First-principles data

r2SCAN+rVV10 run on FeNi2Bi [P-1] finished: crystallographic density D_x = 9.50 g/cm3, decomposition energy (negative if stable) = 47 meV/atom, crystal binding energy relative to isolated atoms = 4.37 eV atom⁻¹, density of states at the Fermi level = 0.56 per eV per atom
r2SCAN+U run on LiMnO2 [C2/c] finished: crystallographic density D_x = 4.22 g/cm3; vs experimental value: LiMnO2 (orthorhombic, Pmmn): density = 4.2 g/cm³
DFT-r2SCAN run on ThN [P63/mmc] finished: crystallographic density D_x = 11.71 g/cm3, decomposition energy (negative if stable) = 75 meV/atom, crystal binding energy relative to isolated atoms = 7.02 eV atom⁻¹, density of states at the Fermi level = 0.09 per eV per atom; vs experimental value: ThN (Fm-3m): density = 11.9 g/cm³, cohesive energy = 1426 kJ/mol, or 7.39 eV per atom (heats of formation)
DFT-r2SCAN run on CoGa6O [P21/c] finished: crystallographic density D_x = 6.32 g/cm3, decomposition energy (negative if stable) = 77 meV/atom, crystal binding energy relative to isolated atoms = 3.53 eV atom⁻¹, density of states at the Fermi level = 0.17 per eV per atom
r2SCAN+rVV10 run on rhombohedral GeTe finished: crystallographic density D_x = 6.12 g/cm3, crystal binding energy relative to isolated atoms = 3.33 eV atom⁻¹; vs experimental value: density = 6.2 g/cm³, cohesive energy = 589 kJ/mol (heats of formation)
r2SCAN+U run on Zn2CoF6 [P-421m] finished: crystallographic density D_x = 4.84 g/cm3, decomposition energy (negative if stable) = 0 meV/atom
DFT-r2SCAN run on hexagonal ScRuSi finished: crystallographic density D_x = 6.28 g/cm3, decomposition energy (negative if stable) = -89 meV/atom, crystal binding energy relative to isolated atoms = 5.97 eV atom⁻¹, density of states at the Fermi level = 0.21 per eV per atom
r2SCAN+U run on Sr2LaCo3O8 [Pbcm] finished: crystallographic density D_x = 5.89 g/cm3, decomposition energy (negative if stable) = 29 meV/atom, density of states at the Fermi level = 0.07 per eV per atom